Simulation summary

Within r2SCAN meta-GGA, a Ga atom (bonded to 4 O at 1.82 to 1.84 Å) in amorphous indium gallium oxide with an atomic In:Ga ratio of 1:2 (non-defective cell, melt-quench realization 8) (remark: such values missed their lab check; a learned potential made the glass) is found to have a gallium-71 quadrupolar coupling C_Q of -8.9 MHz and an EFG asymmetry parameter η of 0.71. A Ga atom (bonded to 4 O; 3.41 Å from the defect) at an O vacancy (charge 0; the missing O was bonded to 3 Ga; nearest metals Ga at 1.4 Å, Ga at 1.5 Å, Ga at 2.8 Å, Ga at 3.2 Å and Ga at 3.3 Å) in amorphous-phase Ga₂O₃ was studied in LAK on r2SCAN geometries (remark: such values missed their lab check; a learned potential made the glass), where its gallium-71 quadrupolar coupling C_Q equals 10.7 MHz. Within r2SCAN meta-GGA, a Ga atom (bonded to 4 O; 2.62 Å from the defect) at interstitial H (charge -1; as a hydroxyl; nearest metals Zn at 2.4 Å, Zn at 2.5 Å, Ga at 2.6 Å, Ga at 2.7 Å and Zn at 2.7 Å) in amorphous gallium zinc oxide with an atomic Ga:Zn ratio of 1:1 (remark: such values missed their lab check; a learned potential made the glass; metals trap two of the electrons; includes a lasting rearrangement of the glass; the sign means little, as η is near 1) is found to have a gallium-71 quadrupolar coupling C_Q of -6.3 MHz and an EFG asymmetry parameter η of 0.96. A Ga atom (bonded to 4 O; 3.35 Å from the defect) at interstitial H (charge +1; as a hydroxyl; nearest metals Ga at 2.5 Å, Ga at 2.5 Å, In at 2.8 Å, In at 2.8 Å and Ga at 3.2 Å) in amorphous-phase InGaZnO₄ was studied in r2SCAN meta-GGA (remark: such values missed their lab check; a learned potential made the glass; includes a lasting rearrangement of the glass), where its gallium-71 quadrupolar coupling C_Q equals 27.8 MHz and its EFG asymmetry parameter η equals 0.66. A Ga atom (bonded to 5 O; 3.82 Å from the defect) at an O vacancy holding one H (charge +1; as H on metal; the missing O was bonded to 3 Ga; nearest metals Ga at 1.9 Å, Ga at 2.1 Å, Ga at 2.4 Å, Ga at 3.4 Å and Ga at 3.6 Å) in amorphous indium gallium oxide with an atomic In:Ga ratio of 1:5 was studied in LAK on r2SCAN geometries (remark: such values missed their lab check; a learned potential made the glass; includes a lasting rearrangement of the glass), where its gallium-71 quadrupolar coupling C_Q equals 11.7 MHz. Within LAK on r2SCAN geometries, a Ga atom (bonded to 4 O; 2.98 Å from the defect) at interstitial H (charge -1; as H on metal; nearest metals Zn at 1.6 Å, Ga at 1.7 Å, Ga at 3.0 Å, Ga at 3.1 Å and Ga at 3.6 Å) in amorphous gallium zinc oxide with an atomic Ga:Zn ratio of 5:1 (remark: such values missed their lab check; a learned potential made the glass; usually not the lowest form at this charge; the sign means little, as η is near 1) is found to have a gallium-71 quadrupolar coupling C_Q of -19.0 MHz. A Ga atom (bonded to 4 O; 3.94 Å from the defect) at an O vacancy with one H 2.9 Å away (charge -1; as H on metal; the missing O was bonded to 2 In and 2 Ga; the metals nearest to the vacant site are Zn at 0.9 Å, In at 2.2 Å, In at 2.4 Å, Ga at 2.6 Å and Zn at 3.4 Å) in a-In–Ga–Zn–O with cation ratio In:Ga:Zn = 2:3:1 was studied in HSE06 on r2SCAN geometries (remark: such values missed their lab check; a learned potential made the glass; metals trap two of the electrons, and in HSE06 such forms are almost never as stable as charge +1; the sign means little, as η is near 1), where its gallium-71 quadrupolar coupling C_Q equals -12.2 MHz. Within HSE06 on r2SCAN geometries, a Ga atom (bonded to 4 O; 2.94 Å from the defect) at interstitial H (charge -1; as a hydroxyl; nearest metals Ga at 2.4 Å, Zn at 2.5 Å, Zn at 2.6 Å, Zn at 2.6 Å and Ga at 2.7 Å) in amorphous gallium zinc oxide with an atomic Ga:Zn ratio of 2:1 (remark: such values missed their lab check; a learned potential made the glass; metals trap two of the electrons; includes a lasting rearrangement of the glass) is found to have a gallium-71 quadrupolar coupling C_Q of 15.7 MHz.